{"compound": "ZnAuCuPt", "space_group": "Pmmm", "method": "r2SCAN meta-GGA", "plasma frequency [eV]": 6.02, "Fermi velocity vF (rms) [×10⁵ m/s]": 10.3, "product of electrical resistivity ρ and carrier mean free path λ [×10⁻¹⁶ Ω m²]": 14.8, "minimum plasma frequency [eV]": 4.44, "largest principal plasma frequency [eV]": 6.80, "best-axis ρλ [×10⁻¹⁶ Ω m²]": 11.6}